DFT results

At the r²SCAN + harmonic transition-state theory level, oxygen vacancy near the a-HfO2/a-In3GaZn2O8 interface (0.5 Å into the amorphous In3GaZn2O8 from interface 1, total charge +1, reaction: H in the O vacancy → the vacancy + H on a nearby anion) (remark: one path at one site in one model; only H's modes are counted; no tunnelling; not checked against measurements) shows a kinetic isotope effect on the forward rate, hydrogen over deuterium (at 125 °C) of 1.9 and a kinetic isotope effect on the forward rate, hydrogen over deuterium (at 400 °C) of 1.6.
At the r²SCAN+rVV10 level, one Ag atom on free-standing graphene with a 21.8° tilt boundary of pentagons and heptagons (where it lands) shows a Bader charge of Ag of 0.16 e, a Hirshfeld moment of Ag of 0.62 μB, a net spin moment of 0.98 μB and a shortest Ag-C distance of 2.38 Å.
According to r²SCAN+rVV10//rev-vdW-DF2, Ti(CH3)Cl3 adsorbed on the (131) surface of C54-phase TiSi2 with mixed Si/Ti termination (lattice parameters a < b < c) (remark: the same calculation in rev-vdW-DF2 missed its lab check; some starts fell apart, so it may be short-lived) has an adsorption energy (negative if bound) of -3.23 eV and a formation energy (against Ti(s), CH4(g), HCl(g) and H2(g)) of -6.39 eV.
According to scalar-relativistic CCSD(T), an isolated pair of neutral Ne and Na atoms (lowest electronic state found, relative to the separate atoms) (remark: not checked against measurements) has an interaction energy (2.4 Å apart) of 0.164 eV, an interaction energy (2.6 Å apart) of 0.117 eV and an interaction energy (2.8 Å apart) of 0.085 eV.
According to LAK on r²SCAN geometries, an In atom (bonded to 5 O and 1 H; to 6 O without the defect; 2.13 Å from the defect) at an O vacancy holding one H (charge +1; as H on metal; the missing O was bonded to 1 In and 2 Ga; nearest metals Ga at 1.8 Å, Ga at 2.2 Å, In at 2.5 Å, Ga at 2.8 Å and In at 3.6 Å) in a-InGaO (In:Ga = 1:1) (remark: such values missed their lab check, which had only other elements; a learned potential made the glass) has a quadrupole coupling C_Q of ¹¹⁵In of 244 MHz.
According to DFT (r2SCAN), an O atom (bonded to 1 In, 1 Ga and 1 Zn; 2.04 Å from the defect) at interstitial H (charge -1; as a hydroxyl; nearest metals In at 2.5 Å, In at 2.7 Å, Zn at 2.7 Å, In at 2.8 Å and Ga at 3.0 Å) in amorphous indium gallium zinc oxide with an atomic ratio of In:Ga:Zn = 2:1:1 (remark: not checked against measurements; a learned potential made the glass; metals trap two of the electrons, and in HSE06 such forms are almost never as stable as charge +1; includes a lasting rearrangement of the glass; without the cell's charged background, about 0.2 eV higher per unit of positive charge; with the core hole its sign may differ) has an initial-state O 1s binding-energy shift (relative to its element's mean in the defect-free film) of 0.18 eV and an initial-state O 1s binding-energy shift (relative to the same atom without the defect) of 0.52 eV.
According to LDA on PBEsol geometries, antisite disorder in RhAl (space group Pm-3m) (long-range order parameter 0.51, where 1 is ordered and 0 random) (remark: the lattice partly rebuilt itself on relaxing; a cell changed shape, which a film might not allow; not fully relaxed) has a density of states at the Fermi level of 0.49 states/(eV atom) and an energy above the perfect crystal of 0.405 eV/atom.
At the DFT (r2SCAN) level, an O atom (bonded to 1 In, 1 Ga and 1 Zn; 3.89 Å from the defect) at an O vacancy (charge 0; the missing O was bonded to 2 Ga and 2 Zn; nearest metals Ga at 1.5 Å, Ga at 1.6 Å, Zn at 2.5 Å, Zn at 3.3 Å and Zn at 3.6 Å) in low-density a-InGaZnO4 model with ρ = 5.24 g·cm⁻³ (remark: not checked against measurements; a learned potential made the glass; with the core hole its sign may differ) shows an initial-state O 1s binding-energy shift (relative to its element's mean in the defect-free film) of -0.36 eV and an initial-state O 1s binding-energy shift (relative to the same atom without the defect) of -0.08 eV.
At the PBEsol ΔSCF on r²SCAN+rVV10 geometries level, a Ru atom (bonded to 10 C) of intact adsorbed RuCp2 on Ru(0001) with a quarter monolayer of atomic oxygen adsorbed at hcp hollows in a (2×2) arrangement (at a coverage of 0.99/nm²) (remark: its lab check passed, but had no case like this; less sure for a transition metal in a compound) shows a core-level Ru 3d5/2 binding energy (from the Fermi level, calibrated to one measured line) of 280.10 eV and a core-level Ru 3d5/2 binding-energy shift (relative to the substrate's own line) of 0.10 eV.
At the HSE06-D3(BJ)//r²SCAN+rVV10 level, the reaction Si2H6(g) → Si2H5* + H* (dissociative adsorption) at the two atoms of one dimer (bare Ge and bare Ge) on clean Ge(001)-2×1 with −3.0% in-plane biaxial strain (lateral cell area of 2.41 nm²) (remark: r2SCAN+rVV10 missed its lab check on barriers) shows an activation barrier (from the adsorbed state) of 0.63 eV, a transition-state energy (relative to the separated reactants) of -0.14 eV, a reverse barrier of 1.79 eV and an overall barrier (largest rise from any state to a later one) of 0.63 eV.
According to PBE0-D3(BJ)/SMD//B3LYP-D4, Si–Ge scission by OH⁻(aq) in SiGe underneath its native oxide (cluster model: Si(OSiH3)2(GeH3)-GeH3) (3 additional explicit water molecules, 1 M etchant, associative mechanism) (remark: this method missed its lab check; the change with temperature is unreliable; ωB97M-V's barriers for Ge and SiGe are far above those from measured etch rates) has a log10 of the Eyring rate per bond in s⁻¹ (80 °C, 1 mol/L of etchant) of 5.0.
According to DFT (PBEsol), ZB GaN containing silicon dopants on 6.25% of cation sites and compensating cation vacancies at a site fraction of 2.08% (σ = 0, single SQS configuration, Ga44Si3N48) (remark: not checked against measurements) has a lattice constant a of 4.476 Å.